## P vacancy with added O near the interface of Al2O3 on In-terminated InP(001), 2.0 Å deep in InP, from interface 1 at its cation-terminated top (001) face bordering Al2O3
r²SCAN results
remark: one site in one model; a metastable level in HSE06; includes a wider rearrangement of the stack; the same calculation in HSE06 missed its lab check
+1/0 trap level above the InP valence band edge: 0.97 eV
0/-1 trap level above the InP valence band edge: 0.51 eV

## interstitial H near the interface of HfO2 on In-terminated InP(001), 1.3 Å into the InP from interface 2, the lower cation-terminated (001) face of InP against HfO2, bonded to 1 O at charge +1, bonded to 1 Hf + 1 In at charge -1
HSE06 results
remark: one site in one model; one charge is only metastable; its depth differs with its charge; this method missed its lab check
+1/0 trap level above the InP valence band edge: 3.25 eV
energy from the +1/0 defect transition level up to the InP CBM: -1.93 eV
ε(+1/0) − E_VBM, a-HfO2: 4.79 eV
separation between the amorphous HfO2 conduction-band edge and the +1/0 trap level, E_C − E_t: 0.77 eV
+1/-1 trap level above the InP valence band edge: 2.01 eV
energy from the +1/-1 defect transition level up to the InP CBM: -0.69 eV